First-principles data

When a Li–Ga defect pair (Li_Al–Ga_Al) in wurtzite AlN (charge -1, spin 1/2, about Cs symmetry, nucleus: N with 3 Al at 1.88 to 1.89 Å and 1 Ga at 1.97 Å, 2.97 Å from the atom with the most spin) is calculated with r2SCAN on HSE06 geometries (remark: in a test radical the isotropic part was over 25% off the all-electron value), the a_iso(¹⁴N) is 4.25 MHz and the ¹⁴N dipolar HFCC A_dip (A∥ = A_iso + 2A_dip) is 2.64 MHz.

When Pt at an interstitial site (Pt_i) in α-GaN (charge +1, spin 1/2, about C1 symmetry, nucleus: N with 3 Ga at 1.90 to 2.05 Å and 1 Pt at 1.97 Å, 1.97 Å from the atom with the most spin) is calculated with PBEsol on HSE06 geometries, the a_iso(¹⁴N) is 6.77 MHz, the ¹⁴N dipolar HFCC A_dip (A∥ = A_iso + 2A_dip) is 11.1 MHz, the e²Qq/h (¹⁴N) is -1.23 MHz and the atomic spin population (Voronoi partitioning) is 0.226 electrons.

We ran PBEsol on HSE06 geometries on C on B's site next to C on N's site in BN (space group F-43m) (charge +1, spin 1/2, about Cs symmetry, nucleus: N with 4 B at 1.53 to 1.58 Å, 2.65 Å from the atom with the most spin) and found that its a_iso(¹⁴N) is 0.64 MHz, its ¹⁴N dipolar HFCC A_dip (A∥ = A_iso + 2A_dip) is 1.79 MHz, its e²Qq/h (¹⁴N) is 0.39 MHz and its atomic spin population (Voronoi partitioning) is 0.027 electrons.

When Si-site Pd (Pd_Si) in beta-Si3N4 (charge -1, spin 3/2, about Cs symmetry, nucleus: N with 2 Si at 1.68 Å and 1 Pd at 2.03 Å, 2.03 Å from the atom with the most spin) is calculated with PBEsol on HSE06 geometries (remark: the ground state is unsure), the a_iso(¹⁴N) is 16.2 MHz, the ¹⁴N dipolar HFCC A_dip (A∥ = A_iso + 2A_dip) is 2.47 MHz, the e²Qq/h (¹⁴N) is -1.87 MHz and the atomic spin population (Voronoi partitioning) is 0.281 electrons.